First-principles data

Crystal & Functional & Result \\
\hline
fcc Ag(100)/tetragonal BaHfN$_2$(001) & r2SCAN+rVV10 & minimum distance across the interface d$_{min}$ 2.48 Å; interface dipole barrier 2.95 eV \\
cubic C(111)/cubic PbS(100) & r2SCAN+rVV10 & minimum distance across the interface d$_{min}$ 1.85 Å \\
Al0.0625Ga0.9375As0.625P0.375/GaAs on GaAs(001) & HSE06 + SOC & conduction band step from the first layer to the second layer -0.222 eV; valence band step from the second layer to the first layer -0.143 eV; calculated band gap of the first layer 1.669 eV; calculated band gap of the second layer 1.304 eV \\
Pt(111)/Sn-terminated CaSnO$_3$(010) & r2SCAN+rVV10 & interface spacing 2.01 Å \\